Computed values

amorphous 1:2:1 indium-gallium-zinc oxide, 99 O atoms, defect-free, melt-quenched sample 7 by LAK on r²SCAN geometries (remark: such values missed their lab check; a learned potential made the glass) → mean size of the quadrupole coupling C_Q of ¹⁷O (over all) 3.83 MHz, mean size of the quadrupole coupling C_Q of ¹⁷O (over the 58 bonded to 3 metals) 4.81 MHz, mean size of the quadrupole coupling C_Q of ¹⁷O (over the 40 bonded to 4 metals) 2.47 MHz
amorphous Ga-Zn oxide (Ga:Zn = 1:5), 78 O atoms, defect-free, quenched sample 6 by r²SCAN with semicore states (remark: such values missed their lab check; a learned potential made the glass) → mean size of the quadrupole coupling C_Q of ¹⁷O (over all) 2.86 MHz, mean size of the quadrupole coupling C_Q of ¹⁷O (over the 17 bonded to 3 metals) 4.26 MHz, mean size of the quadrupole coupling C_Q of ¹⁷O (over the 59 bonded to 4 metals) 2.45 MHz
amorphous 3:1:1 indium-gallium-zinc oxide, 98 O atoms, defect-free, melt-quenched sample 6 by r²SCAN with semicore states (remark: such values missed their lab check; a learned potential made the glass) → mean size of the quadrupole coupling C_Q of ¹⁷O (over all) 3.36 MHz, mean size of the quadrupole coupling C_Q of ¹⁷O (over the 43 bonded to 3 metals) 4.65 MHz, mean size of the quadrupole coupling C_Q of ¹⁷O (over the 55 bonded to 4 metals) 2.35 MHz
amorphous gallium zinc oxide with an atomic Ga:Zn ratio of 1:1, 90 O atoms, defect-free, melt-quenched sample 8 by LAK on r²SCAN geometries (remark: such values missed their lab check; a learned potential made the glass) → mean size of the quadrupole coupling C_Q of ¹⁷O (over all) 3.93 MHz, mean size of the quadrupole coupling C_Q of ¹⁷O (over the 53 bonded to 3 metals) 4.64 MHz, mean size of the quadrupole coupling C_Q of ¹⁷O (over the 35 bonded to 4 metals) 2.78 MHz